Calculated properties

Crystal & Symmetry & Case & Theory & Calculated energy gap [eV] & experiment \\
\hline
SrClBr & P4/nmm & - & MN15 & 6.09 & - \\
orthorhombic PtSi & Pnma & +2.25% shear strain between [010] and [100] & r2SCAN+SOC & 0.00 & unstrained PtSi (B31, Pnma): band gap 0 eV (a metal, no gap) \\
orthorhombic Cs$_2$AgAuTiS$_4$ & C222 & at 0.5 GPa & WC & 1.35 & - \\
orthorhombic K$_2$NaLiTeSe & I2$_1$2$_1$2$_1$ & - & Hartree-Fock & 8.23 & - \\
trigonal Pt$_2$AgGa$_2$ & P-3m1 & - & SCAN & 0.00 & - \\
orthorhombic Ta$_2$Ga$_5$Co & C222 & - & r2SCAN & 0.00 & - \\
monoclinic SiSn & Cm & at 1.5 GPa & r2SCAN & 0.00 & - \\
Y2Co2Cu & Immm & on the lattice of Y2Ir2Cu & HSEsol & 0.00 & - \\